Calculated properties

CaNi3B (space group P4mm) was studied in r2SCAN, where its formation energy per atom equals -0.20 eV/atom.

Ge6 Pb1 Si1 (space group P3m1, No. 156) was studied in r2SCAN, where its formation energy per atom equals 0.14 eV/atom.

Within r²SCAN+D3(BJ), As1 F1 O1 (space group P-1, No. 2) (under 2 GPa) is found to have a longest center-to-vertex distance in the F coordination polyhedron of 1.776 angstrom and a relative volume variation of -10.01 %.

Within r2SCAN, ordered Sc0.6Ga0.4N (space group R-3m, No. 166) is found to have a min. optical phonon freq. at Γ (imag. as negative) of 91.88 cm-1 and a lattice thermal conductivity perpendicular to the c axis at 300 K of 10.31 W/mK.